PtGaSi (R-3m), (0001) facet
functional: PET-MAD, on a structure that it relaxed and DFT didn't
adsorption energy of COOH by a learned potential, which relaxed the structure: -0.49 eV
adsorption energy of HCOO by a learned potential, which relaxed the structure: -1.44 eV
adsorption energy of COOH less that of HCOO by a learned potential, which relaxed the structure: 0.95 eV